V₂W [Fd3̄m], neutral W vacancy (Vac(W)), cell size N_atoms = 24 by DFT-r2SCAN → density of electronic states g(E) within roughly 0.4 eV on either side of the Fermi level 0.845 states/eV per atom